Within HSE06, with r²SCAN's spin-orbit correction, monoclinic LaSbS3 (P21/c, no. 14) is found to have a calculated photodiode band gap of 2.24 eV.
Within HSE06, with r²SCAN's spin-orbit correction, orthorhombic KGe2N3 (Cmc21, no. 36) is found to have a calculated photodiode band gap of 3.29 eV.
sulvanite-type copper niobium selenide (wavelength: 355, thickness: 2000, diameter: 80, bias: 5, gap: HSE06, bands: semilocal, electron mobility: 22, hole mobility: 50) was studied in HSE06, with r²SCAN's spin-orbit correction (remark: with an input set by hand), where its calculated photodiode band gap equals 2.15 eV.
Within HSE06, with r²SCAN's spin-orbit correction, Ba2InSbO6 (Fm-3m) is found to have a calculated photodiode band gap of 2.62 eV.
Within HSE06, with r²SCAN's spin-orbit correction, monoclinic Ba2SrMoO6 (P21/c, no. 14) is found to have a calculated photodiode band gap of 3.61 eV.
tetragonal Cs2CdSnSe4 (I-42m, no. 121) was studied in HSE06, with r²SCAN's spin-orbit correction, where its calculated photodiode band gap equals 2.54 eV.
B6As (R-3m) was studied in HSE06, with r²SCAN's spin-orbit correction, where its calculated photodiode band gap equals 3.40 eV.
wolframite-type magnesium wolframate was studied in HSE06, with r²SCAN's spin-orbit correction, where its calculated photodiode band gap equals 4.86 eV.
TeO3 (R-3c) (wavelength: 193, thickness: 2000, diameter: 80, bias: 5, gap: HSE06, bands: semilocal) was studied in HSE06, with r²SCAN's spin-orbit correction, where its calculated photodiode band gap equals 2.94 eV.
Within HSE06, with r²SCAN's spin-orbit correction, BaSiO3 (P212121) (wavelength: 184, thickness: 2000, diameter: 50, bias: 3, gap: HSE06, bands: semilocal) is found to have a calculated photodiode band gap of 6.37 eV.
triclinic PdTeI2 (P-1, no. 2) (wavelength: 850, thickness: 800, diameter: 10, bias: 2.8, gap: HSE06, bands: hse06, hole mobility: 4.9) was studied in HSE06, with r²SCAN's spin-orbit correction (remark: with an input set by hand), where its calculated photodiode band gap equals 0.50 eV.
Within HSE06, without spin-orbit coupling, γ-orthorhombic elemental boron is found to have a calculated photodiode band gap of 2.21 eV.
GeSe2 (Fdd2) (wavelength: 470, thickness: 400, diameter: 20, bias: 0.8, gap: G0W0, bands: semilocal) was studied in G0W0 from r²SCAN, with r²SCAN's spin-orbit correction, where its calculated photodiode band gap equals 3.00 eV.
SiSe2 (P21/c) (wavelength: 280, thickness: 2000, diameter: 50, bias: 3, gap: HSE06, bands: semilocal) was studied in HSE06, with r²SCAN's spin-orbit correction, where its calculated photodiode band gap equals 3.08 eV.
rhombohedral YOF (R-3m) was studied in HSE06, with r²SCAN's spin-orbit correction, where its calculated photodiode band gap equals 6.64 eV.
Within HSE06, without spin-orbit coupling, Mg2ZnO3 (P-3m1) is found to have a calculated photodiode band gap of 4.97 eV.
monoclinic Na2CdGe2S6 (Cc, no. 9) was studied in HSE06, with r²SCAN's spin-orbit correction, where its calculated photodiode band gap equals 3.45 eV.
Within HSE06, with r²SCAN's spin-orbit correction, half-Heusler ScRhTe is found to have a calculated photodiode band gap of 0.99 eV.
Within HSE06, with r²SCAN's spin-orbit correction, orthorhombic Bi2Se3 (Pnma) is found to have a calculated photodiode band gap of 1.03 eV.
cubic Cd4TeSe3 (P-43m, no. 215) was studied in HSE06, with r²SCAN's spin-orbit correction, where its calculated photodiode band gap equals 1.24 eV.
Within G0W0 from r²SCAN, with r²SCAN's spin-orbit correction, rhombohedral magnesium orthotellurate (Mg3TeO6) (R-3, no. 148) (wavelength: 213, thickness: 1200, diameter: 40, bias: 3, gap: G0W0, bands: semilocal) is found to have a calculated photodiode band gap of 6.35 eV.
Within HSE06, with r²SCAN's spin-orbit correction, hexagonal LuYO3 (P63/mmc, no. 194) is found to have a calculated photodiode band gap of 4.72 eV.
Within HSE06, with r²SCAN's spin-orbit correction, BaYAgSe3 (Cmcm) is found to have a calculated photodiode band gap of 1.99 eV.
Within HSE06, with r²SCAN's spin-orbit correction and a shift set by hand, rhombohedral La3BiS6 (R-3, no. 148) (wavelength: 405, thickness: 500, diameter: 20, bias: 1.2, gap: HSE06, bands: semilocal, shift: 0.39) (remark: with an input set by hand) is found to have a calculated photodiode band gap of 2.81 eV.